DFT results

r2SCAN meta-GGA gives CrTiVSe₄ (space group Cm) a Ti quadrupolar coupling magnitude of 27.1 MHz, a highest zero-field quadrupole resonance frequency of the Ti nuclei of 5.67 MHz, an EFG tensor eigenvalue Vzz for V of 0.69 ×10²¹ V/m², a vanadium electric field gradient (EFG) asymmetry parameter of 0.01, a V quadrupolar coupling magnitude of 0.870 MHz and a highest zero-field quadrupole resonance frequency of the V nuclei of 0.186 MHz.

r2SCAN meta-GGA gives ScTiB4 (space group P6/mmm) a color coordinate L* of 74, a redness (a*) of -1, a b* coordinate in CIELAB colour space of -3 and a metric chroma C*ab of 3.

r2SCAN meta-GGA predicts that Ni₃RuAl₄ (space group P4/mmm) has an average QTAIM charge of Ni of -1.69 e, an average QTAIM charge of Ru of -2.54 e and an average QTAIM charge of Al of 1.90 e.

r2SCAN+U predicts that K₂UBrCl₆ (space group P1) has a mean atomic volume of 36 Å³ per atom.

r2SCAN+rVV10 gives KAgScCl₆ (space group C2) a conduction-band effective mass along b of 7.4 m_0 and an a-axis electron effective mass of 18 m_0.

r2SCAN meta-GGA predicts that SrPbZn₂F₈ (space group I-4) has an average QTAIM charge of Sr of 1.74 e, an average QTAIM charge of Pb of 1.65 e, an average QTAIM charge of Zn of 1.49 e and an average QTAIM charge of F of -0.79 e.

r2SCAN meta-GGA predicts that ScAgAs2 (space group P4/nmm) has an interband contribution to ε2 at 0.5 eV of 38, an interband contribution to ε2 at 0.75 eV of 22, an interband contribution to ε2 at 1 eV of 17, an interband contribution to ε2 at 1.25 eV of 16, an interband contribution to ε2 at 1.5 eV of 18 and an interband contribution to ε2 at 2 eV of 21.

r2SCAN meta-GGA predicts that HfSi2 (space group P6222) has a density of states at the Fermi level with spin-orbit coupling of 0.33 per eV per atom and a cohesion energy calculated with SO coupling of 5.57 eV/atom.

In the lab, BaAg2SiSe4 (tetragonal, I-42m) shows a density of 5.631 g/cm³ (calculated from X-ray cell). r2SCAN+rVV10 gives BaAg2SiSe4 (space group I222) a modulus of rigidity (G) of 17.1 GPa, a Young's modulus of 45.2 GPa, a Poisson ratio (ν) of 0.32, a ρ_calc of 5.61 g/cc, a B of 39.5 GPa and an elastic anisotropy index Aᵁ of 0.69.

r2SCAN meta-GGA gives Sr₂RuGa₃ (space group P6₃/mmc) an interband contribution to ε2 at 0.5 eV of 58, an interband contribution to ε2 at 0.75 eV of 39, an interband contribution to ε2 at 1 eV of 19, an interband contribution to ε2 at 1.25 eV of 19, an interband contribution to ε2 at 1.5 eV of 18 and an interband contribution to ε2 at 2 eV of 22.

r2SCAN+rVV10 gives Y₃MgIn₃Te₈ (space group R-3m) a calculated band-gap energy of 0.0 eV.

r2SCAN meta-GGA gives CaNiGeSi₂ (space group I4mm) a modulus of rigidity (G) of 52.3 GPa, a Young's modulus of 133 GPa, a Poisson ratio (ν) of 0.27, a ρ_calc of 4.56 g/cc, a B of 97.8 GPa and an elastic anisotropy index Aᵁ of 0.12.

r2SCAN meta-GGA predicts that Nb₃VSn₂C₂ (space group P3m1) has a plasma frequency ωp of 5.03 eV, an rms electron group velocity at EF of 5.31 ×10⁵ m/s, a ρ·λ of 11.4 ×10⁻¹⁶ Ω m², a smallest principal plasma frequency of 3.46 eV, a ħω_p (max) of 5.66 eV and a ρ0λ along the best axis of 9.24 ×10⁻¹⁶ Ω m².

r2SCAN meta-GGA gives Nb₅Ir₄Ga (space group P4/mmm) an average interband dielectric loss factor ε″ over the 800–2500 nm band of 28.

r2SCAN meta-GGA gives Sr₂Ni₄GeP₃ (space group P4mm) a worst-axis resistivity scaling figure of merit ρ0 × λ of 25.9 ×10⁻¹⁶ Ω m².

r2SCAN meta-GGA gives YTa₂Fe₂ (space group I4/mmm) an interband contribution to ε2 at 0.5 eV of 43, an interband contribution to ε2 at 0.75 eV of 41, an interband contribution to ε2 at 1 eV of 34, an interband contribution to ε2 at 1.25 eV of 29, an interband contribution to ε2 at 1.5 eV of 26 and an interband contribution to ε2 at 2 eV of 22.